Computed values

With PBEsol, we obtain for magnesium and hafnium co-doped Al0.75Sc0.25N, hexagonal BN-like polymorph with planarity enforced, 4.17% and 4.17% of cation sites respectively (unstressed, disorder represented by a single Al32Sc12Hf2Mg2N48 quasirandom cell) (remark: not checked against measurements) an energy relative to the wurtzite phase of 46.8 meV per formula unit.
Calculations on zinc-blende-type AlN alloyed with Be and Si at cation fractions of 4.17% and 4.17%, respectively (unstressed, disorder represented by a single Al44Be2Si2N48 quasirandom cell) with r2SCAN (remark: not checked against measurements) yield an energy relative to the wurtzite phase of 52.0 meV per formula unit.
With r²SCAN+rVV10, we obtain for layered hexagonal (held flat) AlN with Zn on 4.17% of the cation sites and Ge on 4.17% of the cation sites (stress-free, one quasi-random Al44Zn2Ge2N48 cell) (remark: not checked against measurements) an energy relative to the wurtzite phase of 252.6 meV per formula unit.
With LDA, we obtain for rock salt GaN with Be on 4.17% of the cation sites and Si on 4.17% of the cation sites (stress-free, one quasi-random Ga44Be2Si2N48 cell) (remark: the same calculation in r2SCAN+rVV10 missed its lab check) an energy relative to the wurtzite phase of 876.6 meV per formula unit.
With HSE06 on r²SCAN+rVV10 geometries, we obtain for zinc blende GaN with Zn on 16.7% of the cation sites and Ge on 16.7% of the cation sites (stress-free, one quasi-random Ga32Zn8Ge8N48 cell) (remark: not checked against measurements) an energy relative to the wurtzite phase of -6.7 meV per formula unit.
With LDA, we obtain for cubic rocksalt (B1) GaN with magnesium and molybdenum substituting 25% and 8.33% of the cations, respectively (unstressed, disorder represented by a single Ga32Mg12Mo4N48 quasirandom cell) (remark: the same calculation in r2SCAN+rVV10 missed its lab check) an energy relative to the wurtzite phase of 370.4 meV per formula unit.
With LDA, we obtain for zinc-blende-type GaN alloyed with Be and Ge at cation fractions of 16.7% and 16.7%, respectively (unstressed, disorder represented by a single Ga32Be8Ge8N48 quasirandom cell) (remark: not checked against measurements) an energy relative to the wurtzite phase of -14.2 meV per formula unit.